Calculated properties

zinc-blende GaAs, $\mathrm{Ta_{Ga}}$ defect, energetically preferred configuration in each charge state | DD-r2SCAN | principal value of the isotropic elastic dipole tensor, P, for q = +2 and E$_F$ = E$_{VBM}$ (positive = expansive): 5.7 eV
zinc-blende GaP (space group F-43m), $\mathrm{Ru_{Ga}}$ defect, energetically preferred configuration in each charge state | DFT-HSE06 (remark: not checked against measurements) | principal value of the isotropic elastic dipole tensor, P, for q = +1 and E$_F$ = E$_{VBM}$ (positive = expansive): -1.9 eV
rock-salt TaC (space group Fm-3m), Au on Ta's site | RPBE (remark: not checked against measurements) | one third of the trace of the isotropic elastic dipole tensor, Tr(P)/3 (positive if the defect expands the lattice): 8.8 eV
zinc-blende InP (space group F-43m), $\mathrm{K_{i}}$ defect, in the lowest-energy configuration along its migration path | DFT-HSE06 (remark: the same calculation in r2SCAN missed its lab check) | principal value of the isotropic elastic dipole tensor, P, for q = +1 and E$_F$ = E$_{VBM}$ (positive = expansive): 11.3 eV